Computed values

TASK on r²SCAN geometries gives heavily beryllium-doped AlSb (F-43m, 1.1×10²¹ dopant atoms/cm³ on 6.25% of the aluminum sites) (ordered doping with neutral centers, lattice parameters constrained to undoped r2SCAN+rVV10 values, excluding spin-orbit coupling) (remark: not checked against measurements) a v$_{doped}$/v$_{undoped}$ (band velocity at the Fermi surface, supercell folding corrected) of 1.01, a spectral weight retained by the unfolded band at E$_{F}$ of 95 %, a Be character of the band at the Fermi surface of 1.5 % and a contribution of the replaced host atom to the band at the Fermi surface before doping of 0.8 %.